Computed values

When GeMnNaO₄ in Cmcm, #63 is calculated with PBE+U, the formation energy is -2.03 eV per atom.

We ran DFT-PBEsol on Cd₂Te₃Zn in Imm2, #44 (under uniaxial strain of +0.75% in the [001] direction) (remark: without LO-TO splitting) and found that its highest zone-center phonon is 175 cm⁻¹.